Simulation summary

Within HISS, a (100)-oriented surface of Gd2S3-type Sc₂O₃ (space group Pnma) (8.4 Å thin film) is found to have an ionization potential of 8.06 eV.

Within r²SCAN+D3(BJ), a (110)-oriented surface of CaNaP (space group F4̄3m) (14.2 Å thin film) is found to have an ionization potential of 3.95 eV.

Within HSEsol, a sheet of HfZrS3Se (space group C2/m) (1 layer) is found to have an ionization potential of 6.69 eV.

Within hybrid DFT (HSE06), a (001)-oriented surface of PbBa₂F₆ (space group Immm) (12.8 Å thin film) is found to have an ionization potential of 6.24 eV.

Within r²SCAN+SOC, a (010)-oriented surface of Cd₄SSe₃ (space group C2/m) (3.9 Å thin film) is found to have an ionization potential of 5.49 eV.

Within DFT (r2SCAN), a (001)-oriented surface of VIn₂O₅ (space group Cmcm) (15.4 Å thin film) is found to have an ionization potential of 5.29 eV.

The (001) surface of CdGeO3 (space group C2/c) (5.3 Å film) was studied in N12-SX, where its ionization potential equals 7.05 eV.

A (100)-oriented surface of Cu₂GeS₃ (space group Imm2) (9.4 Å thin film) was studied in DFT (PBEsol), where its ionization potential equals 5.18 eV.

The (11-20) surface of KIrS2 (space group P-3m1) (11.0 Å film) was studied in hybrid DFT (HSE06), where its ionization potential equals 3.89 eV.

Within HISS, a (100)-oriented surface of In₂ZnGeN₄ (space group I4̄2m) (11.9 Å thin film) is found to have an ionization potential of 6.64 eV.

Within DFT (PBEsol), a (110)-oriented surface of WCaRa₂O₆ (space group Fm3̄m) (12.0 Å thin film) (remark: doubtful: the cell isn't fully relaxed) is found to have an ionization potential of 5.16 eV.

A (010)-oriented surface of GeSiO₄ (space group Pc) (21.2 Å thin film) was studied in LAK, where its ionization potential equals 8.35 eV.

A (001)-oriented surface of Au₂TlRbI₄ (space group I222) (13.0 Å thin film) was studied in SCAN+rVV10 (remark: doubtful: the result may owe much to the strain of another method's geometry), where its ionization potential equals 6.26 eV.

Within WC, a (100)-oriented surface of CdCs₂GeTe₄ (space group I4̄2m) (4.5 Å thin film) is found to have an ionization potential of 4.90 eV.

A (010)-oriented surface of Y₂Te₃ (space group Fddd) (12.1 Å thin film) was studied in HISS, where its ionization potential equals 5.72 eV.

A (100)-oriented surface of Co₂Ge₃O₈ (space group C2/m) (14.3 Å thin film) was studied in hybrid DFT (HSE06), where its ionization potential equals 5.92 eV.

A (001)-oriented surface of Ca₂NF (space group Fd3̄m) (12.3 Å thin film) was studied in N12, where its ionization potential equals 2.63 eV.

Within r²SCAN+D3(BJ)-ATM, a (101)-oriented surface of Ga₂Ca₃O₆ (space group I4/mmm) (7.4 Å thin film) is found to have an ionization potential of 5.61 eV.

Within hybrid DFT (HSE06), a (11-20) film of KScSe2 (about 14 Å thick (on the ordered crystal's own axes)) is found to have an ionization potential of 4.90 eV.

A (100)-oriented surface of AuCs₂Br₇ (space group I4/mmm) (11.9 Å thin film) was studied in BLYP, where its ionization potential equals 5.67 eV.

Within rev-vdW-DF2, a nanosheet of ReMoTaS₆ (space group Cm) (1-layer) is found to have an ionization potential of 5.77 eV.

Within DFT (PBEsol), a (112̄0)-oriented surface of LiN₃ (space group R3̄m) (6.5 Å thin film) is found to have an ionization potential of 6.17 eV.

A (010)-oriented surface of In₂TeMoO₈ (space group Cmmm) (10.4 Å thin film) was studied in hybrid DFT (HSE06), where its ionization potential equals 5.81 eV.

Within DFT (PBEsol), a (112̄0)-oriented surface of Al₂B₂P₃Sb (space group R3m) (9.1 Å thin film) is found to have an ionization potential of 5.03 eV.

Within rVV10, a nanosheet of CrAgO₃F (space group C2/m) (1-layer) is found to have an ionization potential of 7.01 eV.

A (001)-oriented surface of barite (BaSO₄) (7.1 Å thin film) was studied in DFT (PBEsol), where its ionization potential equals 6.80 eV.

A (112̄0)-oriented surface of Al₄NP₃ (space group R3m) (7.4 Å thin film) was studied in DFT (r2SCAN), where its ionization potential equals 5.86 eV.

Within WC, a film, in (001) orientation, of GaNbF₆ (slab thickness of about 13 Å, surface indexed in the ordered cell) is found to have an ionization potential of 7.35 eV.

A (010)-oriented surface of PbHfSr₂O₆ (space group P2₁/c) (5.9 Å thin film) was studied in vdW-DF-C09, where its ionization potential equals 4.90 eV.

The (100) surface of BeZn3Te4 (space group I-42m) (14.9 Å film) was studied in hybrid DFT (HSE06), where its ionization potential equals 5.99 eV.

Within vdW-DF, a nanosheet of ZrSSe (space group P2/m) (layer count 3) is found to have an ionization potential of 5.92 eV.

Within SCAN+rVV10, a (100)-oriented surface of Al₂BAs₃ (space group I4̄m2) (9.4 Å thin film) is found to have an ionization potential of 4.90 eV.